Calculated properties

* amorphous oxide with a metal composition of In:Ga:Zn = 2:1:1, O atom (of those within 4 Å) whose 1s level changes most at an O vacancy (charge +2): LAK with a full core hole on r2SCAN geometries (remark: such values missed their lab check; a learned potential made the glass; some sites aren't minima in HSE06; some sites include a lasting rearrangement of the glass) scatter (1σ) of the centroid of the O K-edge absorption (over 34 sites) 0.26 eV, centroid of the O K-edge absorption (over 528 to 548 eV, with 1 eV broadening, calibrated to ZnO's measured peak, mean over the 4 sites where it's bonded to 2 In and 1 Ga) 538.36 eV, centroid of the O K-edge absorption (over 528 to 548 eV, with 1 eV broadening, calibrated to ZnO's measured peak, mean over the 4 sites where it's bonded to 2 In, 1 Ga and 1 Zn) 538.58 eV, centroid of the O K-edge absorption (over 528 to 548 eV, with 1 eV broadening, calibrated to ZnO's measured peak, mean over the 3 sites where it's bonded to 2 In and 2 Zn) 538.33 eV, centroid of the O K-edge absorption (over 528 to 548 eV, with 1 eV broadening, calibrated to ZnO's measured peak, mean over the 3 sites where it's bonded to 3 In and 1 Ga) 538.33 eV, centroid of the O K-edge absorption (over 528 to 548 eV, with 1 eV broadening, calibrated to ZnO's measured peak, mean over the 6 sites where it's bonded to 1 In, 1 Ga and 1 Zn) 538.51 eV